Compound & Space group & Case & Functional & Remark & Magnetization M [μ_B/atom] \\
\hline
FeSi-type chromium monogermanide & - & - & PBEsol & - & 0.4 \\
MnHg4Se2Te3 & Imm2, no. 44 & - & vdW-DF2 & not the ground state & 0.5 \\
Ir7Fe & Fm-3m, no. 225 & - & HISS & not the ground state & 0.7 \\
CoFe4Cr & F-43m, no. 216 & on the lattice of CrFe4Pd & PBEsol & doubtful & 1.1 \\
Fe4HfMg & F-43m, no. 216 & - & HISS & - & 1.7 \\
Ru4CrMn3 & Im-3m, no. 229 & - & PBEsol & - & 1.3 \\
AlTiGe & P-62m, no. 189 & on the lattice of ScAlGe & PBEsol & - & 0.1 \\
Al4Fe5Si & P4/mmm, no. 123 & -3% biaxial strain in the (110) plane & r²SCAN+SOC & - & 0.3 \\